Computed values

With DFT (r2SCAN), we obtain for RbKHgO₂ (space group I4mm, tetragonal) an in-plane (ab) electron effective mass of 0.82 m0 and a me*[001] of 3.9 m0. With r²SCAN+rVV10, we obtain for P₂N₇H₁₂Cl (space group P1̄, triclinic) an effective mass of electrons at an angle of 18° to the crystallographic a axis of 0.48 m0, an electron effective mass along an axis tilted 11 degrees from [11̄1] of 0.49 m0 and an electron effective mass along an axis tilted 15 degrees from [011] of 0.53 m0. With r²SCAN+rVV10, we obtain for C₈H₁₇N₃O₄ (space group P2₁, monoclinic) an electron effective mass along [010] of 3.1 m0 and an effective mass of electrons at an angle of 8° to the crystallographic a axis of 22 m0. With r²SCAN+rVV10, we obtain for C12H22Co5O14 (space group P-1) an electron effective mass along an axis tilted 16 degrees from [110] of 24 m0 and an electron effective mass along an axis tilted 10 degrees from [11̄0] of 40 m0.